DFT results

polar orthorhombic (Pca21) Hf0.5Zr0.5O2 with Al on 6.25% of the cation sites and Ta on 6.25% of the cation sites, (001) film at -2% biaxial strain, one quasi-random Hf14Zr14Al2Ta2O64 cell, single domain, axis 1 the long one and 3 along the polarization as counted from fluorite; DFT-PBEsol (remark: not checked against measurements); piezoelectric charge constant d$_{33}$,f of a clamped film, perpendicular to the film plane -2.01 pm/V